First-principles data

Q: What does PBEsol+D3(BJ) give for the (010) surface of MgBe2Te3 (Cc) (18.9 Å film)?
A: The ionization energy is 5.30 eV.

Q: What does DFT (r2SCAN) give for tetragonal Ga3Al2N2P3 (#119)?
A: The lattice constant a is 3.588 Å, the lattice constant c is 24.94 Å, the density is 3.973 g/cm³, the mean distance to the nearest neighbour is 2.134 Å and the shortest distance between two atoms is 2.007 Å.